Computed values

PBEsol gives Li2BiSe2Br in #164 a degree of compensation of positive thermal expansion by NTE modes at T = 300 K, calculated with PBEsol of 0.0 % and a (∂T/∂P)_S at 300 K from PBEsol of 17.5 K/GPa.